optB88-vdW//rev-vdW-DF2 run on dissociation of adsorbed HCOOH into adsorbed CHOH and O on C6H6-precovered Mo(321) (1.2 C6H6 per nm²), periodic surface cell of 1.67 square nanometres (remark: the same calculation in rev-vdW-DF2 missed its lab check on clean surfaces' barriers; the clean surface's cell may differ in width) finished: ΔΔE_TS (covered − clean, each vs. gas phase) = 0.02 eV
optB88-vdW//rev-vdW-DF2 run on the reaction (CH3)2NNH2* → CH3N(CH2)NH2* + H* on Ir(111) precovered with 1.9 (EtCp) per nm², 1.61 nm² cell (remark: the same calculation in rev-vdW-DF2 missed its lab check on clean surfaces' barriers; the clean surface's cell may differ in width) finished: ΔΔE_TS (covered − clean, each vs. gas phase) = 0.53 eV
optB88-vdW//rev-vdW-DF2 run on the reaction CH3CH2OH* → CH3CH2O* + H* on Ru(0001) precovered with 1.3 cod per nm², 1.59 nm² cell, cod: 1,5-cyclooctadiene (remark: the same calculation in rev-vdW-DF2 missed its lab check on clean surfaces' barriers; it binds differently on the clean surface; the clean surface's cell may differ in width) finished: ΔΔE_TS (covered − clean, each vs. gas phase) = 0.00 eV
rev-vdW-DF2 run on the reaction H2O* → OH* + H* on Rh(211) precovered with 1.7 hfac per nm², 1.78 nm² cell, hfac: hexafluoroacetylacetonate (remark: this method missed its lab check on clean surfaces' barriers; the layer has a lower arrangement that the search missed; counts from the reactant's rearranged layer; the search may have missed a lower arrangement of the layer; the clean surface's cell may differ in width) finished: ΔΔE_TS (covered − clean, each vs. gas phase) = 0.04 eV